silicon-I, C-Ge pair (C<sub>i</sub>–Ge<sub>Si</sub>), charge 0, Cs symmetry, local vibrational mode: the 2nd highest of 2, mainly a stretch of Si-C | r²SCAN | vibrational frequency in the harmonic approximation 942 cm⁻¹ | harmonic vibrational frequency (64-site supercell, single k-point) 938 cm⁻¹ | harmonic LVM frequency (defect carbon as ¹³C instead of ¹²C) 914 cm⁻¹ | ω<sub>harm</sub> (²⁸Si → ³⁰Si at one Si 1.73 Å from defect C) 935 cm⁻¹